Computed values

BEEF-vdW, on RPBE's structures gives Li₃Ni₄CrO₈(11-1) surface (space group C2/m, No. 12) an adsorption energy ΔE_H calculated with the BEEF-vdW functional of -0.69 eV, an adsorption energy ΔE_O calculated with the BEEF-vdW functional of 0.53 eV and a difference in adsorption energies ΔE_ads(H) − ΔE_ads(O) at the BEEF-vdW level of -1.22 eV.
BEEF-vdW, on RPBE's structures predicts that ScCuIn₂(001) surface (space group I4/mmm, No. 139) has an adsorption energy ΔE_H calculated with the BEEF-vdW functional of 0.12 eV, an adsorption energy ΔE_S calculated with the BEEF-vdW functional of -2.19 eV and a difference in adsorption energies ΔE_ads(H) − ΔE_ads(S) at the BEEF-vdW level of 2.31 eV.
BEEF-vdW, on RPBE's structures gives Cu₃AsS₄(110) surface (space group P-43m, No. 215) an adsorption energy ΔE_H calculated with the BEEF-vdW functional of -0.46 eV, an E_ads of CO (BEEF-vdW) of -0.53 eV and a BEEF-vdW adsorption energy of H relative to that of CO of 0.07 eV.
BEEF-vdW, on RPBE's structures predicts that SrCuBi(10-12) surface (space group P6₃/mmc, No. 194) has an adsorption energy ΔE_H calculated with the BEEF-vdW functional of -0.62 eV, an E_ads of CH₃ (BEEF-vdW) of 0.14 eV and a BEEF-vdW adsorption energy of H relative to that of CH₃ of -0.76 eV.
BEEF-vdW, on RPBE's structures predicts that the (010) surface of HfTi2Ge (space group Cmcm) has an adsorption energy ΔE_H calculated with the BEEF-vdW functional of -0.25 eV.
BEEF-vdW, on RPBE's structures predicts that Fe₃CoAl₄(104) surface (space group P4/mmm, No. 123) has an adsorption energy ΔE_H calculated with the BEEF-vdW functional of -0.57 eV, an adsorption energy ΔE_S calculated with the BEEF-vdW functional of -2.34 eV and a difference in adsorption energies ΔE_ads(H) − ΔE_ads(S) at the BEEF-vdW level of 1.78 eV.
BEEF-vdW, on RPBE's structures gives TiVSiC(10-10) surface (space group P-3m1, No. 164) an adsorption energy ΔE_H calculated with the BEEF-vdW functional of 0.05 eV, an E_ads of OH (BEEF-vdW) of -1.00 eV and a BEEF-vdW adsorption energy of H relative to that of OH of 1.05 eV.
BEEF-vdW, on RPBE's structures gives the (001) surface of TiMoB2 (space group Amm2) an adsorption energy ΔE_H calculated with the BEEF-vdW functional of -0.61 eV, an adsorption energy ΔE_Cl calculated with the BEEF-vdW functional of -2.62 eV and a difference in adsorption energies ΔE_ads(H) − ΔE_ads(Cl) at the BEEF-vdW level of 2.01 eV.
BEEF-vdW, on RPBE's structures predicts that Mn₃Ni₅(221) surface (space group Cmmm, No. 65) has an adsorption energy ΔE_H calculated with the BEEF-vdW functional of -0.45 eV.
BEEF-vdW, on RPBE's structures predicts that Ru₂IrO₆(11-21) surface (space group P321, No. 150) has an adsorption energy ΔE_H calculated with the BEEF-vdW functional of -1.15 eV, an adsorption energy ΔE_S calculated with the BEEF-vdW functional of -0.33 eV and a difference in adsorption energies ΔE_ads(H) − ΔE_ads(S) at the BEEF-vdW level of -0.82 eV.
BEEF-vdW, on RPBE's structures gives Co₂CrAl(110) surface (space group Fm-3m, No. 225) an adsorption energy ΔE_H calculated with the BEEF-vdW functional of -0.62 eV, an adsorption energy ΔE_S calculated with the BEEF-vdW functional of -2.44 eV and a difference in adsorption energies ΔE_ads(H) − ΔE_ads(S) at the BEEF-vdW level of 1.83 eV.
BEEF-vdW, on RPBE's structures gives Mg₃Ag₄In(01-18) surface (space group R-3m, No. 166) (slab: large) an adsorption energy ΔE_H calculated with the BEEF-vdW functional of 0.16 eV, an E_ads of CO (BEEF-vdW) of -0.36 eV and a BEEF-vdW adsorption energy of H relative to that of CO of 0.52 eV.
BEEF-vdW, on RPBE's structures predicts that Sc₂AuZn(100) surface (space group P4/mmm, No. 123) has an adsorption energy ΔE_H calculated with the BEEF-vdW functional of -0.78 eV, an E_ads of CO (BEEF-vdW) of -1.63 eV and a BEEF-vdW adsorption energy of H relative to that of CO of 0.85 eV.
BEEF-vdW, on RPBE's structures gives PaNi₄Pt(110) surface (space group F-43m, No. 216) an adsorption energy ΔE_H calculated with the BEEF-vdW functional of -0.58 eV, an adsorption energy ΔE_S calculated with the BEEF-vdW functional of -2.45 eV and a difference in adsorption energies ΔE_ads(H) − ΔE_ads(S) at the BEEF-vdW level of 1.88 eV.
BEEF-vdW, on RPBE's structures gives eta-Ti₄Ni₂O(100) surface an adsorption energy ΔE_H calculated with the BEEF-vdW functional of -0.89 eV, an adsorption energy ΔE_Cl calculated with the BEEF-vdW functional of -2.75 eV and a difference in adsorption energies ΔE_ads(H) − ΔE_ads(Cl) at the BEEF-vdW level of 1.86 eV.
BEEF-vdW, on RPBE's structures gives Fe₇Co₄Ga(100) surface (space group Cmmm, No. 65) (slab: large) an adsorption energy ΔE_H calculated with the BEEF-vdW functional of -0.52 eV, an adsorption energy ΔE_Cl calculated with the BEEF-vdW functional of -1.62 eV and a difference in adsorption energies ΔE_ads(H) − ΔE_ads(Cl) at the BEEF-vdW level of 1.09 eV.
BEEF-vdW, on RPBE's structures gives B1 ZrC(100) surface an adsorption energy ΔE_H calculated with the BEEF-vdW functional of -0.47 eV.
BEEF-vdW, on RPBE's structures gives the (201) surface of Th2Pt2Au (space group P4/mbm) an adsorption energy ΔE_H calculated with the BEEF-vdW functional of -0.36 eV, an E_ads of CO (BEEF-vdW) of -0.97 eV and a BEEF-vdW adsorption energy of H relative to that of CO of 0.61 eV.
BEEF-vdW, on RPBE's structures predicts that the (101) surface of CaMgPd (space group Pnma) has an adsorption energy ΔE_H calculated with the BEEF-vdW functional of -0.46 eV, an E_ads of CO (BEEF-vdW) of -0.81 eV and a BEEF-vdW adsorption energy of H relative to that of CO of 0.35 eV.
BEEF-vdW, on RPBE's structures predicts that the (301) surface of Cu8Sn (space group I4/mmm) (slab: large) (remark: relaxed again to a volume 8% larger than its try's) has an adsorption energy ΔE_H calculated with the BEEF-vdW functional of -0.06 eV.
BEEF-vdW, on RPBE's structures gives Ti₆N(2-1-11) surface (space group P-31m, No. 162) an adsorption energy ΔE_H calculated with the BEEF-vdW functional of -1.13 eV.
BEEF-vdW, on RPBE's structures predicts that VMo₄Si₃(001) surface (space group I4/mcm, No. 140) has an adsorption energy ΔE_H calculated with the BEEF-vdW functional of -0.70 eV, an adsorption energy ΔE_Cl calculated with the BEEF-vdW functional of -2.22 eV and a difference in adsorption energies ΔE_ads(H) − ΔE_ads(Cl) at the BEEF-vdW level of 1.52 eV.
BEEF-vdW, on RPBE's structures predicts that W₂Al(01-11) surface (space group P-3m1, No. 164) (slab: large) has an adsorption energy ΔE_H calculated with the BEEF-vdW functional of -0.57 eV.
BEEF-vdW, on RPBE's structures predicts that body-centered cubic Zr(100) surface has an adsorption energy ΔE_H calculated with the BEEF-vdW functional of -0.69 eV.